Ga2Al2As3Bi (Fmm2) / r²SCAN / D_calc: 5.235 g/cm³ / mean nearest-neighbor separation: 2.494 angstrom / lattice parameter a: 8.263 angstrom / length of lattice vector b: 8.267 angstrom / c lattice constant: 11.65 angstrom / mean bond length between the Bi site and its 4 nearest neighbours: 2.680 angstrom